DFT results

r2SCAN run on wurtzite aluminium nitride (P63mc, No. 186), oxygen interstitial migration, path: the lowest for long-range travel, charge 0 (remark: a rival form or path lies close; it may have changed its form; not checked against measurements) finished: hopping barrier for (001) biaxial strain of +2% = 1.534 eV
r2SCAN run on ferroelectric orthorhombic hafnium dioxide, carbon interstitial migration, path: the lowest for long-range travel along one line, charge -2 (remark: a rival form or path lies close; it may have changed its form; not checked against measurements) finished: hopping barrier for (001) biaxial strain of +2% = 0.809 eV